Within DFT-HSE06, the (001) surface of In4Sn (P4/nbm) (13.1 Å film) is found to have a DOS within ~0.2 eV of E$_{F}$ of 0.447 states/eV per atom.
A (010) slab of hafnium titanium carbide (Hf$_{3}$Ti$_{2}$C$_{5}$) (#71) (9.0 Å film) was studied in optB88-vdW, where its DOS within ~0.2 eV of E$_{F}$ equals 0.167 states/eV per atom.
Within DFT-PBEsol, intermetallic LaHfAu$_{2}$Ga$_{2}$ (#187) is found to have a DOS within ~0.2 eV of E$_{F}$ of 0.670 states/eV per atom, a Hill shear modulus of 52.50 GPa, an aggregate Young's modulus Y (VRH) of 135.6 GPa, an elastic stiffness coefficient c$_{11}$ of 213.3 GPa, an elastic stiffness coefficient c$_{12}$ of 93.03 GPa and an elastic stiffness coefficient c$_{13}$ of 70.44 GPa.
Within HISS, a (100) slab of intermetallic HfTa$_{2}$Al$_{2}$ (#127) (10.7 Å film) is found to have a DOS within ~0.2 eV of E$_{F}$ of 0.523 states/eV per atom.
Within DFT-PBEsol, a (010) slab of intermetallic Nb$_{8}$Ir (#69) (9.7 Å film) is found to have a DOS within ~0.2 eV of E$_{F}$ of 1.031 states/eV per atom.
A (110) slab of intermetallic InSn (#141) (5.1 Å film) was studied in DFT-PBEsol, where its DOS within ~0.2 eV of E$_{F}$ equals 0.534 states/eV per atom.
Within r²SCAN+SOC, LaRhBN (#129) is found to have a DOS within ~0.2 eV of E$_{F}$ of 0.204 states/eV per atom.
Within DFT-HSE06, a (010) slab of intermetallic SrCaGa$_{2}$ (#38) (8.5 Å film) is found to have a DOS within ~0.2 eV of E$_{F}$ of 0.448 states/eV per atom.
A (100) slab of intermetallic MoRu$_{6}$ (#12) (8.4 Å film) was studied in DFT-r2SCAN, where its DOS within ~0.2 eV of E$_{F}$ equals 1.052 states/eV per atom.
Within rev-vdW-DF2, the (001) surface of rock-salt TaC (Fm-3m) (11.1 Å film) is found to have a DOS within ~0.2 eV of E$_{F}$ of 0.342 states/eV per atom.
The (11-20) surface of CoPdGe2Si2 (R3m) (5.9 Å film) was studied in vdW-DF-cx, where its DOS within ~0.2 eV of E$_{F}$ equals 0.538 states/eV per atom.
Ru6Pt (R-3m) was studied in DFT-r2SCAN, where its DOS within ~0.2 eV of E$_{F}$ equals 1.077 states/eV per atom.
A slab model of the (100) surface of intermetallic LaBi$_{3}$ (about 9 Å thick ({110} on the underlying tetragonal axes), with Pb for the outermost Bi) was studied in DFT (LDA) (remark: doubtful), where its DOS within ~0.2 eV of E$_{F}$ equals 0.639 states/eV per atom.
Within SOGGA, a slab model of the (010) surface of Sc$_{3}$Sb$_{2}$Te (about 12 Å thick ({110} on the underlying cubic axes), with As for the outermost Sb) is found to have a DOS within ~0.2 eV of E$_{F}$ of 0.745 states/eV per atom.
A (0001) slab of intermetallic MnIr$_{2}$Al$_{4}$ (#166) (20.1 Å film) was studied in DFT-PBEsol, where its DOS within ~0.2 eV of E$_{F}$ equals 0.437 states/eV per atom, its electron spin polarization in an energy window around E$_{F}$ equals -38.91 % and its maximum local spin moment equals 3.056 Bohr magnetons.
magnesium ruthenium germanide (MgRu$_{2}$Ge$_{2}$) (#139) was studied in DFT-PBEsol, where its DOS within ~0.2 eV of E$_{F}$ equals 0.254 states/eV per atom, its Hill shear modulus equals 34.42 GPa, its aggregate Young's modulus Y (VRH) equals 95.45 GPa, its elastic stiffness coefficient c$_{11}$ equals 182.7 GPa, its elastic stiffness coefficient c$_{12}$ equals 130.0 GPa and its elastic stiffness coefficient c$_{13}$ equals 107.7 GPa.
Within EV93, a (11$\bar{2}$0) slab of vanadium molybdenum nitride (VMoN$_{2}$) (#187) (8.4 Å film) is found to have a DOS within ~0.2 eV of E$_{F}$ of 0.460 states/eV per atom.
intermetallic Mg$_{7}$Pd$_{2}$Ag (#156) was studied in DFT-HSE06, where its DOS within ~0.2 eV of E$_{F}$ equals 0.349 states/eV per atom.
The (101) surface of IrNiCu4 (P4/mmm) (10.1 Å film) was studied in HSE03, where its DOS within ~0.2 eV of E$_{F}$ equals 0.522 states/eV per atom.
Within DFT-PBEsol, a (010) slab of intermetallic In$_{4}$Sn$_{5}$ (#12) (9.6 Å film) (remark: doubtful) is found to have a DOS within ~0.2 eV of E$_{F}$ of 0.441 states/eV per atom.
Within HSE12, a (110) slab of intermetallic IrRhZnGa (#216) (4.2 Å film) is found to have a DOS within ~0.2 eV of E$_{F}$ of 0.296 states/eV per atom.
Within DFT-PBEsol, a (101) slab of intermetallic Ti$_{3}$FeIr$_{2}$ (#123) (14.0 Å film) is found to have a DOS within ~0.2 eV of E$_{F}$ of 0.775 states/eV per atom.
Within DFT-HSE06, a (001) slab of intermetallic Hf$_{6}$Fe$_{5}$Ni (#71) (13.2 Å film) is found to have a DOS within ~0.2 eV of E$_{F}$ of 0.514 states/eV per atom.
Within r²SCAN+D3(BJ), a (11$\bar{2}$0) slab of titanium palladium nitride (Ti$_{2}$PdN) (#166) (7.3 Å film) is found to have a DOS within ~0.2 eV of E$_{F}$ of 0.679 states/eV per atom.